We ran r2SCAN on ScAlN2 in C2/m and found that its ΔH$_f$ is -1.7 eV atom⁻¹.
When ordered InAs$_{0.25}$Sb$_{0.75}$ in Cm is calculated with PET-MAD-S 1.6 (machine-learned potential), the ΔH$_f$ is -0.3 eV atom⁻¹.
When LaYAl$_2$O$_6$ in I-42m is calculated with PBE (remark: doubtful: it includes the strain energy of another functional's geometry), the ΔH$_f$ is -3.3 eV atom⁻¹.
When MoIr in P-6m2 is calculated with r2SCAN (remark: doubtful: it includes the strain energy of another functional's geometry), the ΔH$_f$ is -0.2 eV atom⁻¹.
We ran r2SCAN on Al$_2$Sn$_2$O$_7$ in C2/m and found that its ΔH$_f$ is -2.2 eV atom⁻¹.
When FeOsBi$_2$I$_2$ in P2/m is calculated with PBE (remark: doubtful: it includes the strain energy of another functional's geometry), the ΔH$_f$ is 0.4 eV atom⁻¹.
We ran PBE+D3(BJ) on ordered In$_2$S$_{1.5}$Te$_{1.5}$ in Cm and found that its ΔH$_f$ is -0.4 eV atom⁻¹.
When YSc$_2$AlN$_4$ in P2/m is calculated with PBEsol, the ΔH$_f$ is -1.7 eV atom⁻¹.
We ran PBE on A15 Ti$_3$Pt and found that its ΔH$_f$ is -0.6 eV atom⁻¹.
When LaGe (lanthanum monogermanide) in Cmcm is calculated with r2SCAN (remark: doubtful: it includes the strain energy of another functional's geometry), the ΔH$_f$ is -0.6 eV atom⁻¹.
When HfZrSi2O8 in Pm is calculated with SevenNet-l3i5 (machine-learned potential), the ΔH$_f$ is -2.9 eV atom⁻¹.
When ordered InTe$_{0.25}$Se$_{0.5}$S$_{0.25}$ in P3m1 is calculated with PBE+D3(BJ), the ΔH$_f$ is -0.4 eV atom⁻¹.
When K$_3$ZnCl$_5$ in I4/mcm is calculated with LDA (remark: doubtful: it includes the strain energy of another functional's geometry), the ΔH$_f$ is -2.0 eV atom⁻¹.
When ordered Sc$_{0.5}$In$_{0.5}$N in R-3m is calculated with PBE, the ΔH$_f$ is -0.7 eV atom⁻¹.
When Ag$_3$Zn$_3$Ga$_2$ in Amm2 is calculated with PBEsol, the ΔH$_f$ is 0.0 eV atom⁻¹.
When La$_2$VFeO$_6$ in P2$_1$/c is calculated with PBE+U, the ΔH$_f$ is -3.1 eV atom⁻¹.